DFT results

| compound | space group | method | ΔE_f [eV per atom] |
|---|---|---|---|
| As4 Ca2 Hf1 La1 | No. 10 | r2SCAN+rVV10 | -1.36 |
| Hf1 Pt1 Si1 | No. 62 | DFT-r2SCAN | -1.16 |
| N4 S1 Sr8 | No. 216 | r2SCAN+rVV10 | -0.93 |
| Al1 Sb4 Sn1 Zr10 | No. 97 | DFT-r2SCAN | -0.76 |
| Ag5 Ba2 Dy1 S6 | No. 12 | DFT-r2SCAN | -1.24 |
| As1 F2 Rb5 S4 | No. 38 | r2SCAN+rVV10 | -1.61 |
| Al2 Au1 Ca1 Pt1 | No. 129 | DFT-r2SCAN | -0.90 |
| Fe9 Sc1 W2 | No. 166 | DFT-r2SCAN | 0.09 |
| Co2 Ge1 Zr1 | No. 225 | DFT-r2SCAN | -0.42 |
| Mn3 Mo3 N1 | No. 227 | DFT-r2SCAN | -0.18 |
| C₄H₁₆Cl₂CuN₄O₈ | No. 2 | r2SCAN+rVV10 | -0.27 |
| Mn1 Pa2 S5 | No. 55 | DFT-r2SCAN | -1.67 |
| Sc5Ru6Sn | Cmmm | DFT-r2SCAN | -0.55 |
| Au2 Ba5 Rh2 | No. 64 | DFT-r2SCAN | -0.44 |
| Ag1 Cu5 Pd6 | No. 65 | DFT-r2SCAN | -0.08 |
| C4 Cd1 Fe3 O12 | No. 1 | r2SCAN+U | -1.58 |